Calculated properties

r2SCAN+SOC run on AgAuCu (P3m1) (remark: doubtful) finished: avg. Fermi velocity vF = 10.99 10⁵ m/s
HSE run on CaLaPTe (R3m) finished: calculated minimum direct band gap = 2.101 eV